DFT results

Calculations on YSi3O2 in P-3m1 with r2SCAN yield a bulk modulus B0 of 119 GPa.

Calculations on Lu3Au3Bi4 in I-43d with r2SCAN+rVV10 yield a bulk modulus B0 of 84 GPa.

With r2SCAN+U, we obtain for Lu2Ni2O7 in Fd-3m a bulk modulus B0 of 219 GPa.

Calculations on LiBiS2 in Fd-3m with r2SCAN yield a bulk modulus B0 of 46 GPa.